Simulation summary

* Ni3K4F10 in I4/mmm: r²SCAN+U shifted to the HSE06 gap refractive index extrapolated to infinite wavelength 1.49, electronic dielectric constant 2.23, refractive index n (λ = 589 nm) 1.50, Δn(λ → ∞) 0.001, Δn at 589 nm 0.002, constringence 72
* Ni2SrTl3F9 in P-3m1: r²SCAN+U shifted to the HSE06 gap refractive index extrapolated to infinite wavelength 1.77, electronic dielectric constant 3.12, refractive index n (λ = 589 nm) 1.80, Δn(λ → ∞) 0.000, Δn at 589 nm 0.000, constringence 35
* Pb3CaCs4F12 in Im-3m: r²SCAN shifted to the HSE06 gap refractive index extrapolated to infinite wavelength 1.65, electronic dielectric constant 2.71, refractive index n (λ = 589 nm) 1.67, constringence 32, direct absorption onset at α = 1 μm⁻¹ 4.58 eV, theoretical E_onset − Eg 0.01 eV
* Tl3NbBr2F6 in P-3m1: r²SCAN shifted to the HSE06 gap refractive index extrapolated to infinite wavelength 1.96, electronic dielectric constant 3.85, refractive index n (λ = 589 nm) 2.04, Δn(λ → ∞) 0.135, Δn at 589 nm 0.158, constringence 15
* GaInMgTe4 in I-4: r²SCAN shifted to the HSE06 gap + spin-orbit coupling refractive index extrapolated to infinite wavelength 2.81, electronic dielectric constant 7.88, refractive index n (λ = 589 nm) 3.32, Δn(λ → ∞) 0.021, Δn at 589 nm 0.038, direct absorption onset at α = 1 μm⁻¹ 1.94 eV
* AlFeNa2Si4O12 in C2: r²SCAN+U shifted to the HSE06 gap refractive index extrapolated to infinite wavelength 1.68, electronic dielectric constant 2.84, refractive index n (λ = 589 nm) 1.71, Δn(λ → ∞) 0.018, Δn at 589 nm 0.022, constringence 43
* CeLa3Rb3S8 in R-3m: r²SCAN+rVV10 shifted to the HSE06 gap refractive index extrapolated to infinite wavelength 2.10, electronic dielectric constant 4.42, refractive index n (λ = 589 nm) 2.22, Δn(λ → ∞) 0.164, Δn at 589 nm 0.224, direct absorption onset at α = 1 μm⁻¹ 2.81 eV
* PtMgBa3O6 in R-3c: r²SCAN shifted to the HSE06 gap refractive index extrapolated to infinite wavelength 2.08, electronic dielectric constant 4.31, refractive index n (λ = 589 nm) 2.13, Δn(λ → ∞) 0.059, Δn at 589 nm 0.068, constringence 29
* orthorhombic chromium(III) molybdate: r²SCAN+U shifted to the HSE06 gap refractive index extrapolated to infinite wavelength 1.99, electronic dielectric constant 3.96, refractive index n (λ = 589 nm) 2.05, Δn(λ → ∞) 0.017, Δn at 589 nm 0.019, constringence 22
* BiBa3Na3As2 in P-62m: r²SCAN+rVV10 shifted to the HSE06 gap refractive index extrapolated to infinite wavelength 2.93, electronic dielectric constant 8.59, refractive index n (λ = 589 nm) 3.66, Δn(λ → ∞) 0.012, Δn at 589 nm 0.407, direct absorption onset at α = 1 μm⁻¹ 1.49 eV
* CoSnF6 in R-3: r²SCAN+U shifted to the HSE06 gap refractive index extrapolated to infinite wavelength 1.50, electronic dielectric constant 2.24, refractive index n (λ = 589 nm) 1.51, Δn(λ → ∞) 0.000, Δn at 589 nm 0.000, constringence 60
* SnI2O6F2 in P21: r²SCAN+rVV10 shifted to the HSE06 gap refractive index extrapolated to infinite wavelength 1.92, electronic dielectric constant 3.67, refractive index n (λ = 589 nm) 1.96, Δn(λ → ∞) 0.185, Δn at 589 nm 0.209, constringence 31